Calculated properties

Compound	Space group	Method	Remark	Mixing energy relative to ScSbS and ScSbSe in the P4/nmm structure [meV/atom]
Sc4Sb4SeS3	I4mm	PET-OMAD-S (machine-learned potential)	doubtful: the cell and its end members may not have kept one structure	5.795